Simulation summary

Measurements on GaSb0.25As0.75 (alloy, F-43m) find a band gap of 1.08 eV (film, 300 K, photoemission). Within r2SCAN meta-GGA, ordered GaSb0.25As0.75 (space group P-43m) is found to have a calculated band gap of 0.18 eV.
Within DFT (PBEsol), a neutral vacancy on the S sublattice (V_S) (6-fold site) in AgCrS2 (space group R3m) (under -2% of biaxial strain in the (0001) plane, 28-atom cell) is found to have a net spin moment of the cell of 21 μB and a largest spin moment on one atom of 2.621 μB.
Within WC, the neutral C self-interstitial (C_i) in SiC (space group Imm2) (under -3% of biaxial strain in the (110) plane, 32-atom cell, C-rich) (remark: doubtful: it includes the strain energy of another functional's geometry) is found to have a defect formation energy of 7.62 eV.
Within r2SCAN meta-GGA, the (110) face of YPtSb (space group F-43m) (6.9 Å film) is found to have a surface energy of 1.25 J/m2.